Computed values

DFT (PBEsol) run on (10-10)-oriented delafossite silver aluminum oxide surface (R-3m), 6.7 Å thick finished: surface energy per unit area = 2.5 J/m²
SCAN+rVV10 run on platinum antimonide Pt₈Sb (I4/mmm), (100) slab, 8.4 Å thick (remark: doubtful: it includes the strain energy of another functional's geometry) finished: surface energy per unit area = 2.1 J/m²
HSE06 hybrid DFT run on cadmium mercury telluride Cd₃Hg₂Te₅ (Imm2), (100) slab, 4.6 Å thick finished: surface energy per unit area = 0.1 J/m²
DFT-LDA run on Sc2SeS (P63/mmc), (11-20) surface, 5.5 Å film (remark: doubtful: it includes the strain energy of another functional's geometry) finished: surface energy per unit area = 1.3 J/m²
PET-MAD-S 1.6 (machine-learned potential) run on (110)-oriented intermetallic PdAuAgCu surface (P4mm), 8.1 Å thick finished: surface energy per unit area = 1.3 J/m²
PET-MAD-S 1.6 (machine-learned potential) run on Ta3Mo8 (C2/m), (001) surface, 11.9 Å film finished: surface energy per unit area = 3.4 J/m²
r2SCAN meta-GGA run on (0001)-oriented intermetallic TiW₃ surface (R-3m), 5.5 Å thick finished: surface energy per unit area = 3.5 J/m²
r2SCAN+D3(BJ)-ATM run on cadmium mercury zinc sulfide Cd₂HgZn₂S₅ (Cm), (010) slab, 6.0 Å thick finished: surface energy per unit area = 0.6 J/m²
BEEF-vdW run on (111)-oriented intermetallic Rh₃Ga surface (Pm-3m), 13.1 Å thick (remark: doubtful: it includes the strain energy of another functional's geometry) finished: surface energy per unit area = 1.5 J/m²
DFT-LDA run on ScNb2B6 (P6/mmm), (10-10) surface, 13.9 Å film (remark: doubtful: it includes the strain energy of another functional's geometry) finished: surface energy per unit area = 4.2 J/m²
DFT (PBEsol) run on cesium magnesium chloride Cs₂MgCl₄ (I4/mmm), (100) slab, 10.1 Å thick finished: surface energy per unit area = 0.2 J/m²
r2SCAN meta-GGA run on lanthanum iron carbide La₃FeC₃ (Cmcm), (001) slab, 10.9 Å thick (remark: doubtful) finished: surface energy per unit area = 0.9 J/m²